Computed values

We ran r2SCAN + T-matrix and Boltzmann transport on strontium replacing silicon in 4H-SiC [P6_3mc] (4H polytype, quasi-cubic (k) Si site, charge -2, no free-carrier scattering, 1e20 defects/cm³) (remark: this method missed its lab check on dopants that give free carriers) and found that its mode-averaged phonon scattering rate at 2 THz due solely to defect-induced mass disorder is 0.38 ns⁻¹, its mode-averaged phonon scattering rate at 3 THz due solely to defect-induced mass disorder is 2.5 ns⁻¹, its mode-averaged phonon scattering rate at 4 THz due solely to defect-induced mass disorder is 13 ns⁻¹, its mode-averaged phonon scattering rate at 6 THz due solely to defect-induced mass disorder is 250 ns⁻¹, its mode-averaged phonon scattering rate at 8 THz due solely to defect-induced mass disorder is 100 ns⁻¹ and its mode-averaged phonon scattering rate at 12 THz due solely to defect-induced mass disorder is 58 ns⁻¹.